[r²SCAN+rVV10] wurtzite AlN(0001) film sandwiched between two W(110) electrodes under short-circuit boundary conditions, 8 cation planes thick, bcc W strained to fit the film, abrupt single-domain model, at the interface that the polarization points away from (remark: not checked against measurements): distance from the film's outermost cations to the electrode's first plane = 2.62 Å, buckling of the electrode's first plane = 0.05 Å, Bader charge of the nearer half of the electrode = 4.12 e/nm², mean Bader charge of the film's outermost N = -2.16 e, greatest height of the film's N beyond its outermost cations = 0.73 Å
[r²SCAN+rVV10] a shorted capacitor of tetragonal (P4mm) BaTiO3 (001) between RuO2-ended SrRuO3(001) electrodes, 17 cation planes thick, ending in BaO, cubic perovskite SrRuO3 strained to fit the film, abrupt single-domain model, with La in place of all the outermost cations at its top interface, polarized away from the top interface, reached by spontaneous reversal from the opposite polarity, at the interface that the polarization points away from (remark: not checked against measurements): distance from the film's outermost cations to the electrode's first plane = 1.77 Å, buckling of the electrode's first plane = 0.20 Å, Bader charge of the nearer half of the electrode = -3.67 e/nm², mean Bader charge of the film's outermost O = -1.21 e, greatest height of the film's O beyond its outermost cations = -0.09 Å
[r²SCAN+rVV10] shorted thin-film capacitor of wurtzite-structured Al0.67Sc0.33N(0001) with Nb-terminated NbN(111) as top and bottom electrodes, 8 cation planes thick, ordered alloy with zigzag chains of the rarer cation, rock-salt NbN strained to fit the film, abrupt single-domain model, at the interface that the polarization points toward (remark: not checked against measurements; the electrode is strained by up to 5.0%): distance from the film's outermost cations to the electrode's first plane = 2.26 Å, buckling of the electrode's first plane = 0.33 Å, Bader charge of the nearer half of the electrode = 1.29 e/nm², mean Bader charge of the film's outermost N = -2.23 e, greatest height of the film's N beyond its outermost cations = -0.33 Å
[r²SCAN+rVV10] MFM capacitor at V = 0 (film: Pca21 Hf0.5Zr0.5O2 (001), both electrodes: TiC (111) with C termination), 8 cation planes thick, ordered alloy, rock-salt TiC strained to fit the film, single domain, polarization counted from cubic fluorite, at the interface that the polarization points toward (remark: not checked against measurements; an electrode reconstructed; an interface reacted; the film reconstructed here): distance from the film's outermost cations to the electrode's first plane = 1.54 Å, buckling of the electrode's first plane = 0.42 Å, Bader charge of the nearer half of the electrode = -1.85 e/nm², mean Bader charge of the film's outermost O = -1.29 e, greatest height of the film's O beyond its outermost cations = 1.99 Å